Eu3InO in #221, dilute Co solute by r2SCAN+rVV10 (remark: it replaces In) → ΔH_soln (at solute saturation) 0.73 eV, volume change -6.8 Å³ per solute atom, solute magnetic moment -1.8 μB
Pd2Si3Y3 in #63, dilute As solute by r2SCAN meta-GGA (remark: it replaces Si) → ΔH_soln (at solute saturation) 0.74 eV, volume change 0.8 Å³ per solute atom